DFT results

r2SCAN meta-GGA run on orthorhombic Cr5B2P in Fmmm, Sb replacing Cr (9-fold site), sublattice concentration 1/20 finished: ΔE_sub = 5.0 eV
DFT (PBEsol) run on monoclinic Ta2Nb4As3P3 in Cm, vanadium replacing Nb (site 1 of 4), sublattice concentration 1/12 finished: ΔE_sub = 0.5 eV
r2SCAN meta-GGA run on triclinic ordered PbS0.125Te0.875 in P-1, Sn replacing Pb (site 2 of 4), sublattice concentration 1/16 finished: ΔE_sub = 0.5 eV
r2SCAN meta-GGA run on rhombohedral NaYSSe in R3m, P replacing Se, sublattice concentration 1/7 finished: ΔE_sub = 3.2 eV
WC run on tetragonal NiAl8 in I4/mmm, Ga replacing Al (next to 11 Al and 1 Ni), sublattice concentration 1/24 (remark: doubtful: it includes the strain energy of another functional's geometry) finished: ΔE_sub = 0.1 eV
MS2 run on tetragonal PdSi3P4 in I-42m, Bi replacing Si (site 2 of 2), sublattice concentration 1/12 (remark: doubtful: it includes the strain energy of another functional's geometry) finished: ΔE_sub = 2.1 eV
r2SCAN+SOC run on r-TiAl2, Ge replacing Al (next to 6 Al and 6 Ti), sublattice concentration 1/16 (remark: doubtful: it includes the strain energy of another functional's geometry) finished: ΔE_sub = 0.2 eV
rev-vdW-DF2 run on monoclinic Ag4CdGe2S7 in Cc, Si replacing S (site 7 of 7), sublattice concentration 1/14 (remark: doubtful: it includes the strain energy of another functional's geometry) finished: ΔE_sub = 2.2 eV
r2SCAN meta-GGA run on zinc silicate phase II, Br replacing O, sublattice concentration 1/16 finished: ΔE_sub = 5.5 eV
r2SCAN+rVV10 run on Ru2PtGa4 in I4/mmm, Ir substituting for Pt, 1 in 4 finished: ΔE_sub = 0.0 eV
r2SCAN+rVV10 run on orthorhombic V3C2 in Cmcm, Ti replacing vanadium (4-fold site), sublattice concentration 1/18 finished: ΔE_sub = -0.1 eV
MS-PBEl run on orthorhombic Y2Pt3ZnGa4 in C222, Au replacing Pt (4-fold site), sublattice concentration 1/9 (remark: doubtful: it includes the strain energy of another functional's geometry) finished: ΔE_sub = 0.6 eV
r2SCAN+SOC run on rhombohedral Ta7Cu6 in R-3m, Zr replacing Ta (12-fold site), sublattice concentration 1/28 (remark: doubtful: it includes the strain energy of another functional's geometry) finished: ΔE_sub = 0.3 eV
DFT (PBEsol) run on Al4N3P in P3m1, Se substituting for P, 1 in 4 finished: ΔE_sub = 0.3 eV
DFT (PBEsol) run on monoclinic NaPb2O6I in P2_1/c, Cl replacing O (site 1 of 3), sublattice concentration 1/24 finished: ΔE_sub = 1.7 eV
DFT (PBEsol) run on rhombohedral Au2CuSn in R3m, Pd replacing Au (10-fold site), sublattice concentration 1/16 finished: ΔE_sub = -0.5 eV
r2SCAN meta-GGA run on tetragonal La5Zn3 in P4/mmm, Al replacing Zn (site 1 of 2), sublattice concentration 1/12 (remark: doubtful) finished: ΔE_sub = -0.1 eV
DFT (PBEsol) run on monoclinic Mg3Cd3S5Te in Cm, As replacing S (site 3 of 5), sublattice concentration 1/15 finished: ΔE_sub = 2.3 eV
PET-OMat-S (machine-learned potential) run on tetragonal dizirconium silicide (Zr2Si) in I4/mcm, Li replacing Si, sublattice concentration 1/8 finished: ΔE_sub = 3.3 eV
DFT-LDA run on orthorhombic Ba2CdS3 in Pnma, Ca replacing Ba (10-fold site), sublattice concentration 1/16 (remark: doubtful: it includes the strain energy of another functional's geometry) finished: ΔE_sub = 0.7 eV
SOGGA run on rhombohedral Sc4Hf3ZrN8 in R-3m, P replacing N (next to 2 Hf, 3 Sc and 1 Zr), sublattice concentration 1/16 (remark: doubtful: it includes the strain energy of another functional's geometry) finished: ΔE_sub = 3.6 eV
r2SCAN meta-GGA run on Mn2Sb2O7 in Fd-3m, S substituting for O (4-fold site), 1 in 28 (remark: not the ground state; doubtful) finished: ΔE_sub = 1.1 eV
r2SCAN+D3(BJ)-ATM run on tetragonal VPd9Sn2 in P4/mmm, In replacing Sn, sublattice concentration 1/4 finished: ΔE_sub = -0.1 eV
DFT-LDA run on monoclinic Rb2NaInI4 in P2/m, Zn replacing In, sublattice concentration 1/4 (remark: doubtful: it includes the strain energy of another functional's geometry) finished: ΔE_sub = 1.6 eV
r2SCAN+rVV10 run on monoclinic Y2Cr2C3 in C2/m, B replacing C (3-fold site), sublattice concentration 1/12 finished: ΔE_sub = 0.4 eV
DFT-LDA run on orthorhombic MgCd2O3 in Cmc2_1, Zn replacing Cd, sublattice concentration 1/12 (remark: doubtful: it includes the strain energy of another functional's geometry) finished: ΔE_sub = -0.9 eV
OFR2 run on tetragonal BaZn3Al4 in P4/mmm, Pb replacing Al, sublattice concentration 1/16 (remark: doubtful: it includes the strain energy of another functional's geometry) finished: ΔE_sub = 0.4 eV
PET-OMat-S (machine-learned potential) run on triclinic CaCu2Sb2O4Se2 in P-1, P replacing Se, sublattice concentration 1/8 (remark: doubtful: it includes the strain energy of another functional's geometry) finished: ΔE_sub = 0.9 eV
AM05 run on monoclinic Ba2ZnSi2O7 in C2/c, H replacing O (site 4 of 4), sublattice concentration 1/14 (remark: doubtful: it includes the strain energy of another functional's geometry) finished: ΔE_sub = 6.0 eV
DFT (PBEsol) run on orthorhombic Na5MoNO4 in Cmcm, As replacing N, sublattice concentration 1/4 finished: ΔE_sub = 1.1 eV
r2SCAN+rVV10 run on wadsleyite (Mg2SiO4) in Imma, Mn substituting for Si, 1 in 8 (remark: doubtful: the cell isn't fully relaxed) finished: ΔE_sub = 4.5 eV
r2SCAN meta-GGA run on cubic V6AlSn in Pm-3, Cd replacing Al, sublattice concentration 1/4 finished: ΔE_sub = 1.6 eV